{"formula": "FeAl3", "sg": "P63/mmc", "xc": "PBEsol", "total magnetic moment per atom [Bohr magnetons per atom]": 0.00}
{"formula": "PdAs₂O₆", "sg": "#162", "xc": "HSE06+D3", "total magnetic moment per atom [Bohr magnetons per atom]": 0.00}
{"formula": "Co₂(PO₄)F", "sg": "#141", "xc": "r²SCAN+rVV10", "total magnetic moment per atom [Bohr magnetons per atom]": 0.00}
{"formula": "rhombohedral ZnIn₂S₄", "xc": "r²SCAN+rVV10", "total magnetic moment per atom [Bohr magnetons per atom]": 0.00}
{"formula": "Na2S2O6", "sg": "Fdd2", "xc": "r2SCAN", "total magnetic moment per atom [Bohr magnetons per atom]": 0.00}
{"formula": "CsBa(CO₃)F", "sg": "#187", "xc": "r²SCAN+rVV10", "total magnetic moment per atom [Bohr magnetons per atom]": 0.00}
{"formula": "AgFe3Se5", "sg": "P1", "xc": "HSE06", "total magnetic moment per atom [Bohr magnetons per atom]": 0.00}
{"formula": "CoFe₂Se₄", "sg": "#50", "xc": "r2SCAN", "total magnetic moment per atom [Bohr magnetons per atom]": 0.00}